First-principles data

## N2H4* on Cl-precovered Mo(110), 5.3 Cl nm⁻², 1.12 nm² cell
rev-vdW-DF2 results
shortest interfacial N–Mo bond, adsorbate N to surface Mo: 2.28 Å
r(N–H) within the adsorbate: 1.03 Å
N–N bond length in the adsorbate: 1.48 Å

## Mo2N(001) slab (β phase, Mo/N termination) with NO adsorbed
rev-vdW-DF2 results
shortest interfacial N–Mo bond, adsorbate N to surface Mo: 2.03 Å
shortest interfacial O–Mo bond, adsorbate O to surface Mo: 2.14 Å
r(N–O) within the adsorbate: 1.41 Å